crystal; space group; case; theory; remark; result
ordered Sc0.25In0.25Al0.5N; R3m; -; vdW-DF-cx; -; theoretical band gap 1.5 eV
TiPtGe; P-62m; -; PET-MAD-S 1.6 (machine-learned potential); -; bulk modulus 167 GPa
2H-Ag; -; +6.75% shear, axes [0001] and [11-20]; GGA-PBEsol; -; "density of states within about 0.2 eV of the Fermi level 0.282 states/eV per atom; mean Fermi velocity 13.03 10⁵ m/s; energy relative to the unstrained cell 5.910 meV/atom; shear stress 1.770 GPa"
Cd2Zn3Se3Te2; R3m; +1% biaxial strain in the (11-20) plane; HISS+SOC; -; theoretical band gap 0.9 eV
RuRhPtAl3; Amm2; (001) biaxial strain, ε = -1.5%; GGA-PBEsol; -; lowest optical phonon at the zone centre (negative if imaginary) 113.1 cm⁻¹
ordered Hf0.5Ti0.5SiS4; I-4m2; -0.75% strain applied along the [100] axis; GGA-PBEsol; -; theoretical band gap 0.9 eV
CaLaIn4; Imm2; -3% strain applied along the [100] axis; HSE06 hybrid DFT; -; "density of states within about 0.2 eV of the Fermi level 0.428 states/eV per atom; energy relative to the unstrained cell 5.595 meV/atom; uniaxial stress, positive in tension -2.225 GPa"
WAlO4; Cmmm; uniaxial ε_[001] = -4.5%, ε_⊥ = 0; PET-OMat-S (machine-learned potential); doubtful: it relaxed to a cell whose proportions differ from the given one's by over 8%; "energy relative to the unstrained cell 22.88 meV/atom; uniaxial stress, positive in tension -15.54 GPa"
CuAgGa2Se4; I-4; -; GGA-PBEsol; -; "shear modulus (Hill average) 24.04 GPa; Young's modulus (Hill average) 64.24 GPa; highest zone-centre vibration of the computed cell 245.6 cm⁻¹; energy of mixing from CuGaSe2 and AgGaSe2 in the I-42d structure 7.824 meV/atom; Poisson's ratio (Hill average) 0.336; longitudinal speed of sound in a polycrystal 4.141 km/s"
Rb2AcBiS4; P2/m; at p = 2 GPa; GGA-PBEsol; -; theoretical band gap 2.0 eV
CsYCdCl6; P312; -; r2SCAN meta-GGA; -; "lowest optical phonon at the zone centre (negative if imaginary) 41.65 cm⁻¹; mean electronic relative permittivity 2.511; long-wavelength refractive index (mean over directions) 1.585; birefringence (extraordinary less ordinary index) -0.082"
RbBaHgSb; F-43m; -; r2SCAN meta-GGA; -; mean electron mass 0.21 m_e